Simulation summary

Task: estimate the r2SCAN result for the 11 O atoms (those within 4 Å of the defect) at an O vacancy (charge +2; the missing O was bonded to 2 In, 1 Ga and 1 Zn; nearest metals Zn at 2.2 Å, In at 2.5 Å, In at 2.6 Å, Ga at 3.0 Å and Ga at 3.3 Å) in low-density amorphous structure of InGaZnO4 at 5.53 grams per cubic centimetre (remark: not checked against measurements; a learned potential made the glass; includes a lasting rearrangement of the glass; without the cell's charged background, about 0.2 eV higher per unit of positive charge).
Answer: mean O 1s binding energy shift in the initial-state approximation, relative to the same atoms without the defect 0.05 eV